First-principles data

r2SCAN+rVV10 run on Al2S4V (space group R-3m) finished: bulk modulus = 41 GPa
r2SCAN+rVV10 run on GeSSb (space group P222_1) finished: volume = 27.2 Å³ per atom